formula & space group & case & method & result \\
\hline
FeRuBi$_2$O$_6$ & R3 & -2.4% (0001) biaxial strain & PBEsol & lattice constant a 5.483 Å; lattice constant c 13.92 Å; density 9.219 g/cm³; mean distance to the nearest neighbour 2.052 Å; shortest distance from Bi to its first shell of neighbours 2.326 Å; longest distance from Bi to its first shell of neighbours 2.400 Å \\
Ba (elemental barium) & Im$\bar{3}$m & - & rSCAN & density of states within about 0.2 eV of the Fermi level 1.232 states/eV per atom; mean Fermi velocity 3.861 10⁵ m/s \\
T1-phase sodium metaniobate & - & -4.5% (001) biaxial strain & PBEsol & mean electron mass 0.43 electron masses \\
HfSSe & - & atomically thin sheet & PBEsol & hole mass (harmonic mean over directions) 0.192 m_e \\